DFT results

We ran DD-RSH-CAM on an iridium-on-zirconium substitution (Ir(Zr)) in monoclinic zirconium oxide and found that its closest iridium–oxygen distance, charge state +3 is 1.89 angstrom, its iridium displacement from the lattice site in the +3 charge state is 0.13 angstrom, its closest iridium–oxygen distance, charge state +2 is 1.85 angstrom, its iridium displacement from the lattice site in the +2 charge state is 0.30 angstrom, its closest iridium–oxygen distance, charge state +1 is 1.90 angstrom and its iridium displacement from the lattice site in the +1 charge state is 0.26 angstrom. We ran hybrid DFT (HSE06) on Ir on Zn's site in wurtzite ZnO (space group P63mc) and found that its closest iridium–oxygen distance, charge state 0 is 2.02 angstrom and its iridium displacement from the lattice site in the 0 charge state is 0.39 angstrom. We ran DFT (r2SCAN) on Ir on Ta's site in B-Ta2O5 (space group C2/c) and found that its closest iridium–oxygen distance, charge state +4 is 1.79 angstrom, its iridium displacement from the lattice site in the +4 charge state is 0.16 angstrom, its closest iridium–oxygen distance, charge state +3 is 1.82 angstrom, its iridium displacement from the lattice site in the +3 charge state is 0.15 angstrom, its closest iridium–oxygen distance, charge state +2 is 1.82 angstrom and its iridium displacement from the lattice site in the +2 charge state is 0.14 angstrom. We ran DFT (r2SCAN) on Ir on Si's site in α-quartz SiO2 (space group P3221) and found that its closest iridium–oxygen distance, charge state +2 is 1.81 angstrom, its iridium displacement from the lattice site in the +2 charge state is 0.06 angstrom, its closest iridium–oxygen distance, charge state +1 is 1.81 angstrom, its iridium displacement from the lattice site in the +1 charge state is 0.21 angstrom, its closest iridium–oxygen distance, charge state 0 is 1.91 angstrom and its iridium displacement from the lattice site in the 0 charge state is 0.01 angstrom. We ran DD-RSH-CAM on Ir on Si's site in Si2ON2 (space group Cmc21) and found that its closest iridium–oxygen distance, charge state -1 is 1.97 angstrom, its iridium displacement from the lattice site in the -1 charge state is 0.43 angstrom, its closest iridium–oxygen distance, charge state -2 is 2.00 angstrom, its iridium displacement from the lattice site in the -2 charge state is 0.47 angstrom, its closest iridium–nitrogen distance, charge state -3 is 2.02 angstrom and its iridium displacement from the lattice site in the -3 charge state is 0.70 angstrom. We ran hybrid DFT (HSE06) on an iridium-on-indium substitution (Ir(In)) in bixbyite indium sesquioxide (space group Ia-3) (lattice site of multiplicity 8 and Wyckoff letter a, bonded to 6 O, bond lengths averaging 2.18 Å) and found that its closest iridium–oxygen distance, charge state 0 is 2.08 angstrom and its iridium displacement from the lattice site in the 0 charge state is 0.00 angstrom. We ran DD-RSH-CAM on an iridium-on-aluminum substitution (Ir(Al)) in alpha-aluminium oxide (space group R-3c) (remark: this charge state isn't settled) and found that its closest iridium–oxygen distance, charge state 0 is 2.01 angstrom, its iridium displacement from the lattice site in the 0 charge state is 0.08 angstrom, its closest iridium–oxygen distance, charge state -1 is 2.04 angstrom, its iridium displacement from the lattice site in the -1 charge state is 0.03 angstrom, its closest iridium–oxygen distance, charge state -4 is 1.93 angstrom and its iridium displacement from the lattice site in the -4 charge state is 0.98 angstrom. We ran DFT (r2SCAN) on an iridium-on-gallium substitution (Ir(Ga)) in beta-gallia (space group C2/m) (4i lattice site, nearest-neighbour shell of 6 O atoms, mean separation 2.00 Å) and found that its closest iridium–oxygen distance, charge state +2 is 1.94 angstrom, its iridium displacement from the lattice site in the +2 charge state is 0.06 angstrom, its closest iridium–oxygen distance, charge state +1 is 1.97 angstrom, its iridium displacement from the lattice site in the +1 charge state is 0.08 angstrom, its closest iridium–oxygen distance, charge state 0 is 2.05 angstrom and its iridium displacement from the lattice site in the 0 charge state is 0.07 angstrom.